According to r2SCAN+rVV10//rev-vdW-DF2, the reaction OC(O)CHC(O)O* + O* → OC(O)CC(O)O* + OH* on the Pt(111) surface (remark: the same calculation in rev-vdW-DF2 missed its lab check) has a reaction barrier referenced to the separately adsorbed reactants of 1.70 eV.
According to RPBE//rev-vdW-DF2, the reaction Ni(EtCp)* + H* → Ni* + EtCpH* on Al-terminated NiAl(100) (EtCpH: 1-ethylcyclopentadiene) (remark: the saddle is only one stage's, and another may be higher; DFT didn't follow the whole path; the saddle is mainly another motion than the bond's breaking) has a reaction barrier referenced to the separately adsorbed reactants of 2.13 eV.